First-principles data

- Ag2 Br2 I2 Zn1 (P1, triclinic): GGA-PBEsol hole mass (harmonic mean over directions) 0.534 m_e, shear modulus (Hill average) 6.70 GPa, Young's modulus (Hill average) 17.73 GPa, Poisson's ratio (Hill average) 0.323, longitudinal speed of sound in a polycrystal 2.204 km/s